- (010)-oriented MnNi5 surface (No. 65), 5.2-Å-thick slab: PBEsol+SOC net magnetic moment μ 0.85 μ_B/atom
- FePd2Zn, (110)-cut slab, about 8 Å thick, with silver in place of the outermost zinc: vdW-DF-cx net magnetic moment μ 0.86 μ_B/atom
- Ba3CaSr2Fe2O12 (No. 81): vdW-DF (remark: doubtful) net magnetic moment μ 0.40 μ_B/atom
- (11-20)-oriented NiAg2Cu4 surface (No. 160), 5.3-Å-thick slab: WC net magnetic moment μ 0.06 μ_B/atom
- (11-20)-oriented MoZnInF6 surface (No. 149), 11.0-Å-thick slab: DFT (r2SCAN) net magnetic moment μ 0.33 μ_B/atom
- (001)-oriented CrSbS3 surface (No. 62), 12.5-Å-thick slab: DFT-LDA net magnetic moment μ 0.60 μ_B/atom
- MnO (P42/mmc): rMS-RPBEl net magnetic moment μ 1.82 μ_B/atom
- V4Co3Pd3 (No. 6): HISS net magnetic moment μ 1.21 μ_B/atom
- RuCo2Ni2 (C2/m), (100) surface, 3.6 Å film: optPBE-vdW net magnetic moment μ 0.95 μ_B/atom
- (110)-oriented Ni4Cu surface (No. 87), 11.7-Å-thick slab: DFT (PBEsol) net magnetic moment μ 0.47 μ_B/atom
- SmNi4Sn2 (I4/mcm): hybrid DFT (HSE06) net magnetic moment μ 0.87 μ_B/atom
- BaRhTeO6 (P312), (11-20) surface, 5.2 Å film: DFT (PBEsol) net magnetic moment μ 0.11 μ_B/atom
- YbCr2Si2 (I4/mmm): DFT-LDA (remark: 4f moments left out) net magnetic moment μ 0.04 μ_B/atom
- (11-20)-oriented Ru2CoNi2Al3 surface (No. 160), 6.1-Å-thick slab: BLYP net magnetic moment μ 0.35 μ_B/atom
- LuScMn2Ru2Si4 (C222): hybrid DFT (HSE06) net magnetic moment μ 0.60 μ_B/atom
- Ta4Co7RuAl4 (No. 215): DFT (r2SCAN) net magnetic moment μ 0.44 μ_B/atom